Calculated properties

r²SCAN+rVV10 run on SrSn6Bi2 (C2/m) finished: interband ε2 (3 eV) = 14, interband ε2 (5 eV) = 5.1
r²SCAN+U run on Mn2O3F (Imma) finished: site moments (F) = 0.05 μB
r²SCAN run on RuBiAsO (P4/nmm) finished: states at the Fermi level = 0.31 per eV per atom
r²SCAN+rVV10 run on Na2PbPuCl8 (P2/m) finished: electron mass (at 18° from the normal to the bc plane) = 17 m_e
HSE run on MnB12H12 (C2/m) finished: theoretical band gap = 4.98 eV
r²SCAN run on KAl9O14 (P21/c) finished: hole mass (along b) = 3.4 m_e, hole mass (at 2° from c) = 4.5 m_e
r²SCAN run on Ag4Zn5 (I4/mmm) finished: colour CIELAB (L*) = 89, colour CIELAB (a*) = 4, colour CIELAB (b*) = 3, colour CIELAB (C*) = 5
r²SCAN run on Y2GeS (I41/amd) finished: interband ε2 (0.5 eV) = 18, interband ε2 (0.75 eV) = 16, interband ε2 (1 eV) = 16, interband ε2 (1.25 eV) = 14, interband ε2 (1.5 eV) = 13, interband ε2 (2 eV) = 9.9
r²SCAN run on NbMnPd6 (P4/mmm) finished: mean Bader basin volume (Nb) = 12.5 Å³, mean Bader basin volume (Mn) = 11.3 Å³, mean Bader basin volume (Pd) = 16.2 Å³
r²SCAN+rVV10 run on C7H11NO8Sr (P-1) finished: electron density of states mass = 15 m_e, effective density of conduction states at 300 K = 1.4e+21 per cm³, distance to the next conduction band = 0.00 eV, hole mass = 11 m_e, hole density of states mass = 13 m_e, effective density of valence states at 300 K = 1.1e+21 per cm³
r²SCAN run on MgRhGa (P-62m) finished: colour CIELAB (L*) = 84, colour CIELAB (a*) = -1, colour CIELAB (b*) = 8, colour CIELAB (C*) = 8
r²SCAN run on Pd6AuSb2 (C2/m) finished: plasma frequency = 4.83 eV, rms Fermi velocity = 5.91 ×10⁵ m/s, resistivity times mean free path = 13.3 ×10⁻¹⁶ Ω m², lowest plasma frequency = 3.66 eV, highest plasma frequency = 5.67 eV, resistivity times mean free path along best axis = 9.92 ×10⁻¹⁶ Ω m²
r²SCAN run on La8Ga2Ge (C2/m) finished: mean Bader basin volume (La) = 29.6 Å³, mean Bader basin volume (Ga) = 33.8 Å³, mean Bader basin volume (Ge) = 33.8 Å³
r²SCAN run on VNiRuGe (I-4m2) finished: plasma frequency = 2.26 eV, rms Fermi velocity = 3.06 ×10⁵ m/s, resistivity times mean free path = 32.3 ×10⁻¹⁶ Ω m², lowest plasma frequency = 2.07 eV, highest plasma frequency = 2.35 eV, resistivity times mean free path along best axis = 29.2 ×10⁻¹⁶ Ω m²
r²SCAN+rVV10 shifted to the HSE06 gap run on C30H37NO6 (P1) finished: onset of direct absorption at 1 per μm = 3.93 eV, theoretical onset above band gap = 0.01 eV, onset of direct absorption at 10 per μm = 3.94 eV, direct absorption at 589 nm = 0.00 per μm, efficiency of an ideal solar cell 0.5 μm thick by direct absorption = 0.1 %
HSE run on C18S2F10 (P-1) finished: theoretical least direct gap = 2.89 eV, theoretical band gap with spin-orbit coupling = 2.88 eV